DFT results

We ran r2SCAN+SOC on HfPt6Cu (P4/mmm) and found that its DOS near E_F (about ±0.4 eV) is 0.750 states/eV per atom. We ran OFR2 on TiWN (I4_1md) and found that its DOS near E_F (about ±0.4 eV) is 0.553 states/eV per atom.